a-In–Ga–Zn–O with cation ratio In:Ga:Zn = 1:4:1, Ga atom (bonded to 5 O; 3.41 Å from the defect) at interstitial H (charge +1; as a hydroxyl; nearest metals Zn at 2.4 Å, Ga at 2.6 Å, In at 2.7 Å, Ga at 2.9 Å and Ga at 3.3 Å)
functional: DFT (r2SCAN)
remark: such values missed their lab check; a learned potential made the glass
⁷¹Ga C_Q: 13.6 MHz
quadrupolar asymmetry: 0.29

reaction Hf(CH3O)(MeCp)2(NH)* → Hf(MeCp)2(NH)* + CH3O* on Hf/N-terminated HfN(100)
functional: rev-vdW-DF2
remark: the barrier may be too low, as DFT didn't follow the whole path
TS Hf···O distance (bond cleavage): 3.19 angstrom
modulus of the imaginary harmonic frequency of the transition structure on a rigid slab: 44 1/cm
net atomic Bader charges summed over the adsorbate in the transition state: -1.28 e
zero-point energy correction to the forward activation energy: 0.01 eV

O2 Ti1 (space group I4$_{1}$/amd, No. 141), anatase, shearing (011) planes in the [100] direction, other stresses allowed to relax
functional: DFT (r2SCAN)
elastic strain energy per atom at a shear strain of 14.9%: 49.5 meV atom⁻¹
elastic strain energy per atom at a shear strain of 15.3%: 52.3 meV atom⁻¹
elastic strain energy per atom at a shear strain of 15.8%: 53.6 meV atom⁻¹
elastic strain energy per atom at a shear strain of 17.5%: 60.3 meV atom⁻¹

hexagonal La$_{2}$O$_{3}$ (space group P-3m1, No. 164), $\mathrm{Fe_{La}}$ defect, spin-polarized, total moment 7 μB at charge state +2 and 6 μB at charge state +1
functional: DFT (r2SCAN)
remark: the spin is unsure; such values missed their lab check
E$_{rel}$ (q = +1, from the q = +2 geometry): 0.85 eV